Calculated properties

GeSi3 in Pmc21, (010) surface, 20.1 Å film, hydrogen-capped
functional: DFT (LDA)
computed minimum direct band gap: 0.465 eV

ZrHf4N5 (010) in Immm, no. 71, film thickness 9.1 Å
functional: DFT (PBEsol)
work function φ: 2.18 eV

CoPtNi in I4mm
functional: PET-OMat-S (machine-learned potential)
single-crystal elastic constant C44: 124.1 GPa
Poisson's ratio (Voigt–Reuss–Hill average): 0.283
longitudinal acoustic velocity (polycrystalline average): 4.841 km s⁻¹
vt (polycrystal): 2.663 km s⁻¹
θD from the mean sound velocity: 379.8 K

AgTh2 (101) in I4/mcm, no. 140, film thickness 4.5 Å
functional: DFT (r2SCAN)
average distance from each atom to its closest neighbor: 3.078 Å
vertical distance between the film's topmost and bottommost nuclei: 2.697 Å
closest atom–atom distance: 3.031 Å

Pt2Sn2S7Se in Cm, no. 8, free-standing 2D crystal, thickness 1 layer
functional: PBE+D3(BJ)
remark: doubtful
ionization potential (IP): 6.29 eV

LiMgPdSn-type AlCoFeV (110), film thickness 8.0 Å
functional: DFT (PBEsol)
work function φ: 4.77 eV

Ni in Fm-3m
functional: MEAM (force field)
Hill-averaged shear modulus GH: 93.11 GPa
VRH Young's modulus: 239.8 GPa
single-crystal elastic constant C11: 261.7 GPa
single-crystal elastic constant C12: 151.1 GPa
single-crystal elastic constant C44: 132.0 GPa
Poisson's ratio (Voigt–Reuss–Hill average): 0.287
experiment: shear modulus 80 GPa, Young's modulus 206 GPa (fcc), C11 250 GPa (single crystal, 298 K, demagnetised), C12 153 GPa (fcc, 300 K), C44 118 GPa (fcc, single crystal, 298 K), Poisson's ratio 0.3 (fcc, 298 K)

ZrHf3O8 in P2_1, no. 4
functional: SevenNet-l3i5 (machine-learned potential)
Hill-averaged shear modulus GH: 94.43 GPa
VRH Young's modulus: 247.0 GPa
frequency of the highest optical mode at Γ in the computed cell: 765.0 cm⁻¹
mixing enthalpy with respect to Pbca HfO2 and Pbca ZrO2: 1.443 meV atom⁻¹
Poisson's ratio (Voigt–Reuss–Hill average): 0.308
longitudinal acoustic velocity (polycrystalline average): 6.208 km s⁻¹

NbSnS4 in P2/m, neutral S interstitial, 24-atom cell, from the pure elements
functional: r²SCAN+D3(BJ)-ATM
formation energy E_f: 1.13 eV

Sn2Na in Fmmm, no. 69
functional: DFT (PBEsol)
cell parameter a: 4.582 Å
lattice parameter b: 5.221 Å
cell length c: 13.49 Å
mass density: 5.359 g cm⁻³
average distance from each atom to its closest neighbor: 3.123 Å
closest atom–atom distance: 3.033 Å

beta-Ge3N4 (0001) in P6_3/m, no. 176, film thickness 4.6 Å
functional: DFT (PBE)
ionization potential (IP): 6.08 eV

HfGe3Si4O16 in P1, no. 1
functional: DFT (PBEsol)
mean Ge–neighbor distance (4 nearest neighbors): 1.751 Å